crystal & symmetry & system & theory & net magnetization [μB per atom] \\
\hline
RuCo & Pmma & - & BLYP & 0.4 \\
tetragonal RaCr$_{2}$Bi$_{2}$ & I4/mmm, tetragonal & +1% biaxial strain in the (110) plane & r2SCAN meta-GGA & 0.0 \\